compound; space group; case; method; remark; result
cubic In₂O₃; -; Al substitutional on In neighboring a Mo substitutional on In, charge +1, spin 1, on the In site with 6 O at a mean 2.18 Å and the In site with 6 O at a mean 2.19 Å, about C1 symmetry, nucleus: In with 6 O at 2.13 to 2.28 Å, 3.31 Å from the atom with the most spin; PBEsol on HSE06 geometries; not a gapped ground state in this method; "NQCC of ¹¹⁵In -123 MHz; local spin population from Voronoi analysis 0.009 electrons"
indium gallium zinc oxide (InGaZnO₄); P2/m; O-site vacancy, Ga and Zn ordered in rows, charge +1, spin 1/2, on the O site with 3 In and 1 Zn at a mean 2.12 Å, about Cs symmetry, nucleus: In with 5 O at 2.12 to 2.22 Å, 3.42 Å from the atom with the most spin, mean of 2 alike; DFT-HSE06; this charge is never the stable one; "NQCC of ¹¹⁵In 222 MHz; η 0.73; local spin population from Voronoi analysis 0.129 electrons; atomic s spin population ρs (PAW sphere) 0.029 electrons; p-orbital spin population in the atom's PAW sphere 0.017 electrons; atomic d spin population ρd (PAW sphere) 0.007 electrons"
gallium nitride (GaN); -; In substitutional on Ga neighboring a Mn substitutional on Ga, charge +1, spin 3/2, about C1 symmetry, nucleus: In with 4 N at 2.09 to 2.16 Å, part of the defect, 3.21 Å from the atom with the most spin; DFT-HSE06; -; "NQCC of ¹¹⁵In 119 MHz; η 0.30; local spin population from Voronoi analysis 0.005 electrons; atomic s spin population ρs (PAW sphere) 0.004 electrons; p-orbital spin population in the atom's PAW sphere 0.004 electrons; atomic d spin population ρd (PAW sphere) -0.001 electrons"
beta-Ga₂O₃; C2/m; Ca substitutional on Ga neighboring an In substitutional on Ga, charge 0, spin 1/2, on the Ga site with 6 O at a mean 2.00 Å and the Ga site with 6 O at a mean 2.00 Å, about C1 symmetry, nucleus: In with 6 O at 2.08 to 2.21 Å, part of the defect, 5.03 Å from the atom with the most spin; r²SCAN on HSE06 geometries; -; "NQCC of ¹¹⁵In 132 MHz; local spin population from Voronoi analysis 0.000 electrons"